{"formula": "crystalline MoW in contact with amorphous Al2O3", "xc": "r2SCAN", "remark": "a learned potential made the glass; this method failed its lab check", "Φm,eff [eV]": 4.133}
{"formula": "largely disordered Ru3Lu in contact with amorphous HfO2, with 2 interfacial O atoms per nm²", "xc": "r2SCAN", "remark": "a learned potential made the glass; this method failed its lab check", "Φm,eff [eV]": 3.991}
{"formula": "TcSi3 in contact with amorphous ZrO2", "xc": "r2SCAN", "remark": "a learned potential made the glass; this method failed a lab check: effective work function on HfO₂", "Φm,eff [eV]": 3.881}
{"formula": "crystalline Nb3Ni on amorphous ZrO2 with 7 O/nm² between them", "xc": "r2SCAN", "remark": "a learned potential made the glass; this method failed its lab check", "Φm,eff [eV]": 3.741}
{"formula": "Mn3Ti in contact with amorphous HfSiO4", "xc": "r2SCAN", "remark": "a learned potential made the glass; this method failed a lab check: effective work function on HfO₂", "Φm,eff [eV]": 4.061}
{"formula": "crystalline HfMoN2 in contact with amorphous ZrO2, with 4.5 interfacial O atoms per nm²", "xc": "r2SCAN", "remark": "a learned potential made the glass; this method failed its lab check", "Φm,eff [eV]": 4.627}
{"formula": "crystalline HfNbN2 on amorphous HfO2", "xc": "r2SCAN", "remark": "a learned potential made the glass; this method failed its lab check", "Φm,eff [eV]": 4.235}
{"formula": "crystalline V3ZrC4 in contact with amorphous Al2O3", "xc": "r2SCAN", "remark": "a learned potential made the glass; this method failed its lab check", "Φm,eff [eV]": 4.126}
{"formula": "crystalline NbAlN2 in contact with amorphous Al2O3, with 2 interfacial O atoms per nm²", "xc": "r2SCAN", "remark": "a learned potential made the glass; this method failed its lab check", "Φm,eff [eV]": 3.688}
{"formula": "crystalline Zr3TaC4 in contact with amorphous Al2O3, with 7 interfacial O atoms per nm²", "xc": "r2SCAN", "remark": "a learned potential made the glass; this method failed its lab check", "Φm,eff [eV]": 3.980}
{"formula": "CdCo in contact with amorphous SiO2", "xc": "r2SCAN", "remark": "a learned potential made the glass", "Φm,eff [eV]": 3.834, "Φm of the separated electrode [eV]": 3.950, "unrelaxed Wad [J/m²]": 0.101}
{"formula": "largely disordered CaIr on amorphous HfO2", "xc": "r2SCAN", "remark": "a learned potential made the glass; this method failed its lab check", "Φm,eff [eV]": 3.339}
{"formula": "crystalline Cr on amorphous ZrO2 with 2 O/nm² between them", "xc": "r2SCAN", "remark": "a learned potential made the glass; this method failed its lab check", "Φm,eff [eV]": 3.836}
{"formula": "crystalline OsPt in contact with amorphous HfO2", "xc": "r2SCAN", "remark": "a learned potential made the glass; this method failed its lab check", "Φm,eff [eV]": 5.015}
{"formula": "Ta3W in contact with amorphous ZrO2", "xc": "r2SCAN", "remark": "a learned potential made the glass; this method failed a lab check: effective work function on HfO₂", "Φm,eff [eV]": 3.911}
{"formula": "crystalline Ru on amorphous ZrO2 with 7 O/nm² between them", "xc": "r2SCAN", "remark": "a learned potential made the glass; this method failed its lab check", "Φm,eff [eV]": 5.513}
{"formula": "crystalline Mo in contact with amorphous Al2O3", "xc": "r2SCAN", "remark": "a learned potential made the glass; this method failed its lab check", "Φm,eff [eV]": 4.334}
{"formula": "crystalline Ir3W in contact with amorphous ZrO2, with 7 interfacial O atoms per nm²", "xc": "r2SCAN", "remark": "a learned potential made the glass; this method failed its lab check", "Φm,eff [eV]": 5.503}
{"formula": "Cd3La in contact with amorphous Al2O3", "xc": "r2SCAN", "remark": "a learned potential made the glass; this method failed a lab check: effective work function on HfO₂", "Φm,eff [eV]": 3.621}
{"formula": "crystalline OsRu on amorphous ZrO2", "xc": "r2SCAN", "remark": "a learned potential made the glass; this method failed its lab check", "Φm,eff [eV]": 4.670}
{"formula": "largely disordered AlZn in contact with amorphous Al2O3, with 2 interfacial O atoms per nm²", "xc": "r2SCAN", "remark": "a learned potential made the glass; this method failed its lab check", "Φm,eff [eV]": 3.797}
{"formula": "AlLu in contact with amorphous SiO2", "xc": "r2SCAN", "remark": "a learned potential made the glass", "Φm,eff [eV]": 3.431, "Φm of the separated electrode [eV]": 3.091, "unrelaxed Wad [J/m²]": 2.362}
{"formula": "crystalline Ti3Pt in contact with amorphous Al2O3, with 4.5 interfacial O atoms per nm²", "xc": "r2SCAN", "remark": "a learned potential made the glass; this method failed its lab check", "Φm,eff [eV]": 3.930}
{"formula": "Ru3W on amorphous SiO2", "xc": "r2SCAN", "remark": "a learned potential made the glass", "Φm,eff [eV]": 4.216, "Φm of the separated electrode [eV]": 4.357, "unrelaxed Wad [J/m²]": 1.061}
{"formula": "crystalline Nb3ScN4 in contact with amorphous ZrO2, with 7 interfacial O atoms per nm²", "xc": "r2SCAN", "remark": "a learned potential made the glass; this method failed its lab check", "Φm,eff [eV]": 4.704}
{"formula": "largely disordered Mg in contact with amorphous HfO2, with 4.5 interfacial O atoms per nm²", "xc": "r2SCAN", "remark": "a learned potential made the glass; this method failed its lab check", "Φm,eff [eV]": 3.272}
{"formula": "AgAl in contact with amorphous Al2O3", "xc": "r2SCAN", "remark": "a learned potential made the glass; this method failed a lab check: effective work function on HfO₂", "Φm,eff [eV]": 3.739}
{"formula": "crystalline Ni3Al in contact with amorphous ZrO2", "xc": "r2SCAN", "remark": "a learned potential made the glass; this method failed its lab check", "Φm,eff [eV]": 4.205}
{"formula": "largely disordered BaMo on amorphous Al2O3", "xc": "r2SCAN", "remark": "a learned potential made the glass; this method failed its lab check", "Φm,eff [eV]": 3.150}
{"formula": "crystalline Pt in contact with amorphous Al2O3, with 4.5 interfacial O atoms per nm²", "xc": "r2SCAN", "remark": "a learned potential made the glass; this method failed its lab check", "Φm,eff [eV]": 6.622}
{"formula": "crystalline TiV in contact with amorphous ZrO2", "xc": "r2SCAN", "remark": "a learned potential made the glass; this method failed its lab check", "Φm,eff [eV]": 3.626}
{"formula": "MgW in contact with amorphous Al2O3", "xc": "r2SCAN", "remark": "a learned potential made the glass; this method failed a lab check: effective work function on HfO₂", "Φm,eff [eV]": 3.365}